| formula | symmetry | case | theory | result |
|---|---|---|---|---|
| pre-perovskite PbTiO3 | I4/m | - | GGA-PBEsol | electron band mass 1.03 m_e |
| Ga3NPAs | P3m1 | - | MACE-MPA-0 (machine-learned potential) | G_H 34.22 GPa; Hill-averaged Young's modulus 89.73 GPa; elastic stiffness coefficient c11 120.2 GPa; elastic stiffness coefficient c12 57.09 GPa; elastic stiffness coefficient c13 51.43 GPa; elastic stiffness coefficient c33 155.0 GPa |
| YLuSi2O7 | C2/m | -1% biaxial strain in the (100) plane | GGA-PBEsol | cell volume per atom 13 Å³/atom |
| Zr2SSeTe2 | P3m1 | uniaxially strained by -1% along [1-100] | PBE+D3(BJ) | cell volume per atom 26 Å³/atom |